Calculated properties

bare C54-TiSi2(001) substrate against an amorphous SiO2 substrate with 4.1 × 10¹⁴ OH/cm², initial uptake of MoCl5 with no inhibitor, precursor gas at 10 Pa by transition-state theory on optB88-vdW//r²SCAN+rVV10 (no better than guessing on published processes) (remark: r2SCAN+rVV10 missed its lab check on sticking probabilities; first steps on ideal surfaces, not a film's selectivity; one patch of a glass that a learned potential made; the slab has a lower form; this approach missed its lab check on selectivity; uptake on SiO2 may be too low; uptake on TiSi2(001) may be too high) -> decades of uptake selectivity, TiSi2(001) over SiO2, at 250 °C 0.0, decades of uptake selectivity, TiSi2(001) over SiO2, at 400 °C 0.4, decades of uptake selectivity, TiSi2(001) over SiO2, at 550 °C 1.0